Simulation summary

r2SCAN+U gives TlSrMoF6 in P-31c a formation energy of -3.04 eV per atom. r2SCAN meta-GGA gives 99Ru Mössbauer spectroscopy of C15 NpRu2 an isomer shift against Ru metal (Ru) of 0.16 mm/s, a quadrupole coupling (Ru) of -0.53 mm/s, a field gradient Vzz (Ru) of -6.80 ×10²¹ V/m² and a field gradient's asymmetry (Ru) of 0.00.